First-principles data

We ran DFT-PBEsol on the point defect Br_Cl (3-fold site) in Y₂NCl₃ [Pbcn] (1 in 12) and found that its ΔE_sub is 0.53 eV.
We ran PET-OMat-S (machine-learned potential) on the point defect V_Zn⁰ (4-fold site) in GaZn₃Sr [I4mm] (25-atom cell, from the pure elements) and found that its formation enthalpy is 0.70 eV.
When the point defect Ti_Hf⁰ (site 2 of 4) in a sheet of TiHf₄SSe₉ (30-atom cell) is calculated with rSCAN, the electron affinity is 5.34 eV.
We ran r2SCAN-L on the point defect Cu_Sn⁰ in SnCuNi₂ [P4/mmm] (32-atom cell, from the pure elements) (remark: doubtful: it includes the strain energy of another functional's geometry) and found that its formation enthalpy is 0.21 eV.
We ran DFT-r2SCAN on Cd substituting for Ga (site 1 of 4) in Ga6P2As3Sb [Pmm2] (1 in 12) (remark: doubtful) and found that its ΔE_sub is 1.09 eV.
When B at the Zn position (site 2 of 3) in Zn3S2Se [P21, monoclinic] (site fraction 1/12) is calculated with DD-r2SCANH, the calculated E_gap (HOMO-LUMO) is 0.000 eV.
When Zn₂IrTa(100) [I4̄m2] (10.4 Å film) is calculated with mBEEF, the calculated band gap is 0.00 eV.
When the point defect Sb_Sn in SnFeLaSrO₆ [Pc] (1 in 4) is calculated with r2SCAN+rVV10 (remark: not the ground state; doubtful: it includes the strain energy of another functional's geometry), the ΔE_sub is 1.10 eV.
When PdCuTa₁₀ [P1̄] is calculated with DFT-r2SCAN, the crystal density is 15.82 g/cm3, the ⟨dNN⟩ is 2.791 angstrom, the a is 5.424 angstrom, the lattice constant b is 6.728 angstrom, the unit cell dimension c is 6.982 angstrom and the average nearest-neighbor distance around Cu (CN = 14) is 3.003 angstrom.
We ran DFT-PBEsol on PtGeTe(010) [Pca2₁] (12.6 Å film) and found that its calculated band gap is 0.00 eV.
We ran DFT (LDA) on a free-standing 2D crystal of IrSF [P3m1] (2 layers) and found that its calculated lowest direct bandgap is 1.345 eV.
When the point defect Al_Te⁰ in SnAl₂Te [I4̄2d] (32-atom cell) is calculated with DFT-PBEsol (remark: doubtful), the total magnetic moment per cell is 0.028 μ_B and the highest spin moment of any atom is 0.001 μ_B.
We ran HSE06+D3 on a free-standing 2D crystal of Bi₂ScSbSe₆ [Cm] (2 layers) and found that its cleaving energy is 0.24 J m-2.
We ran DFT-HSE06 on the (010) surface of InAlBP3 [Imm2] (7.4 Å film) and found that its electron affinity is 4.66 eV.
We ran PET-OMAD-S (machine-learned potential) on ScTe (scandium monotelluride) [P4/nmm] and found that its enthalpy of formation is -1.20 eV atom⁻¹.
When the (10-10) surface of TiIr3 [P63/mmc] (9.5 Å film) is calculated with DFT-HSE06, the WF is 4.34 eV.
When Sc2Co6B [Fm-3m] is calculated with DFT-PBEsol, the DOS near EF (about ±0.4 eV) is 1.263 states/eV per atom.
We ran DFT-PBEsol on V₆Ta₇(101̄1) [R3̄m] (4.3 Å film) and found that its WF is 4.17 eV.
When the point defect Cᵢ⁰ in Mn₂CuGe₂ [Pmma] (30-atom cell) is calculated with DFT-r2SCAN, the maximum atomic displacement in the host lattice is 0.452 angstrom.
When a neutral Sc vacancy (site 1 of 2) in La3ScO6 [R-3] (40-atom cell, from the pure elements) is calculated with SevenNet-0 (machine-learned potential), the formation enthalpy is 12.45 eV.
We ran PET-MAD-S 1.6 (machine-learned potential) on RaLi₂GeTe₃Se [Cm] and found that its speed of sound (shear waves, polycrystal) is 1.562 km/s and its Debye temperature from elastic constants is 162.9 K.
When the point defect Ge_Al in AlCu₂Hf [P6₃/mmc] (1 in 8) is calculated with DFT (LDA), the DOS near EF (about ±0.4 eV) is 0.358 states/eV per atom.
When the (100) surface of Ga2BN2P [Imm2] (9.6 Å film) is calculated with DFT-HSE06, the electron affinity is 3.32 eV.
We ran SevenNet-l3i5 (machine-learned potential) on Ir₃PdYb₂ [R3̄m] and found that its enthalpy of formation is -0.59 eV atom⁻¹.
When Pd₆FeY [P4/mmm] is calculated with PBEsol+DMFT, the largest long-lived d-shell local moment in the paramagnetic state is 3.024 μ_B and the largest equal-time local magnetic moment of any d shell is 3.125 μ_B.
When HfTiO₄ (hafnium titanate) [I4₁md] is calculated with RPA@r2SCAN, the excess enthalpy over a mechanical mixture of P42/mnm TiO₂ and P42/mnm HfO₂ is 24.32 meV per atom.
When Hf₂VSe₂S₄ [C2/m] is calculated with DFT (LDA), the magnetic moment per atom is 0.12 μB/atom.
We ran HSE12s on the (101) surface of Sc2RuZn2 [I4/mmm] (12.6 Å film) (remark: doubtful: it includes the strain energy of another functional's geometry) and found that its surface energy σ is 1.84 J m-2.
When the (100) surface of SbTeSe [C2/m] (6.3 Å film) is calculated with DFT-PBEsol, the calculated band gap is 0.00 eV.
We ran DFT-PBEsol on SnCuSb(112̄0) [P3m1] (4.0 Å film) and found that its ⟨dNN⟩ is 2.678 angstrom, its distance between the top and bottom atomic planes of the slab is 3.698 angstrom and its separation of the closest pair of atoms is 2.555 angstrom.
We ran r2SCAN+rVV10 on AlMoSr₂O₆ [Fm3̄m] and found that its DOS near EF (about ±0.4 eV) is 0.281 states/eV per atom, its near-EF spin polarization is 95.31 % and its highest spin moment of any atom is 0.875 μ_B.
When a sheet of VCl3 [C2/m] (1 layer) is calculated with DFT (LDA), the WF is 5.88 eV.